First-principles data

Crystal  Space group  System  Theory  Remark  Result
Ca$_6$GeO$_8$  Fm-3m  using the Sr$_6$GeO$_8$ cell parameters  r²SCAN+rVV10  -  calculated band-gap energy 2.34 eV
Hg4BrCl5I2  Fmm2  -  PET-OMAD-S+D3(BJ) (machine-learned potential)  doubtful: it relaxed to a cell whose proportions differ from the given one's by over 8%  enthalpy of formation -0.63 eV/atom
ZrNbTi2N4  Pmm2  -  DFT-LDA  -  electronic DOS in a window of about ±0.2 eV centered on the Fermi energy 0.458 states/eV per atom
W4Cu  I4/m  -  PET-OMAD-S (machine-learned potential)  -  K$_0$ 260 GPa
PbSnTe$_2$  R3m  -  r2SCAN meta-GGA  -  frequency of the lowest Γ-point optical mode (negative values denote imaginary frequencies) 39.39 1/cm
As$_4$BeCdSi$_2$  I-4  uniaxial strain ∥ [001]: -1.5%  HSE06 hybrid DFT  -  calculated band-gap energy 1.80 eV
MoTiZn$_4$  F-43m  -  AM05  -  electronic DOS in a window of about ±0.2 eV centered on the Fermi energy 0.479 states/eV per atom
full-Heusler AuBa$_2$Sb  -  -  rSCAN  -  volume per atom 35.7 Å³ per atom
Ti4NbCo5  P4/mmm  -  MS-B86bl  -  electronic DOS in a window of about ±0.2 eV centered on the Fermi energy 0.715 states/eV per atom; spin polarization around the Fermi energy 33.74 %; maximum spin magnetic moment on a single atom 1.183 μ_B
CdO$_6$SeTi  P312  -  HSE06 hybrid DFT  -  volume per atom 11.5 Å³ per atom
Ga$_3$In$_2$P$_5$  R3m  -  DFT (PBEsol)  without LO-TO splitting  highest-frequency Γ mode without LO–TO splitting 373 1/cm
SrThCl6  R-3  -  DFT (PBEsol)  -  frequency of the lowest Γ-point optical mode (negative values denote imaginary frequencies) 48.03 1/cm
lutetium niobate  Pban  -  PBEsol+DMFT  -  long-time d-shell moment in the paramagnet (maximum over sites) 0.026 μ_B; max. d-shell μ$_{inst}$ 1.371 μ_B
Pb$_5$Se$_4$Te  C2/m  uniaxial strain ∥ [001]: +1.5%  DFT-LDA  doubtful: the gap is so narrow that the bands may be crossed or inverted  calculated band-gap energy 0.02 eV
Cs2Cd2OSe2  C2/m  -  DFT-LDA  -  volume per atom 27.3 Å³ per atom
V2Ti2CN  Pm  -  r2SCAN meta-GGA  -  electronic DOS in a window of about ±0.2 eV centered on the Fermi energy 0.520 states/eV per atom; unscreened plasma energy averaged over polarisation directions 2.841 eV; product of resistivity and electron mean free path, averaged over directions 16.80 10⁻¹⁶ Ω m²